Crystal	Symmetry	Case	Functional	Thermal expansion anisotropy (α_max − α_min along the cell axes) from 300 K to 1200 K in MD with a universal potential [ppm/°C]
α-ZrPt	-	temperature: 1200	PET-MAD	11.6
tetragonal SrPr4Sn15	P4/mmm	temperature: 1200	PET-OMat	20.9